{"formula": "Sr5Au2Ag", "sg": "Fmmm", "case": "Cu substituting for Au (site 2 of 2), 1 in 8", "xc": "GGA-PBEsol", "average DOS within approximately ±0.4 eV of the Fermi level [states/eV per atom]": 0.646}